Simulation summary

harmonic transition-state theory on rev-vdW-DF2 run on elementary step MoI3* + * → MoI2* + I* on Mo(111) (remark: this method missed its lab check on barriers) finished: log10(kf/s⁻¹) at 200 °C = 8.7, log10(kf/s⁻¹) at 300 °C = 9.3, log10(kf/s⁻¹) at 400 °C = 9.7, common logarithm of the rate constant of the back reaction in s⁻¹ per site, at 300 °C and unit coverages = 9.3
r2SCAN+rVV10 run on HCOOH adsorption complex on OH-covered amorphous SiO2, with 4.1 OH groups/nm², coverage 0.69 per nm², intact (remark: one small patch, and a learned potential made the glass; the surface is metastable, as it has a lower form) finished: Bader net charge on the adsorbed molecule or its fragments = 0.01 e, adsorption-induced vacuum level shift = 0.21 eV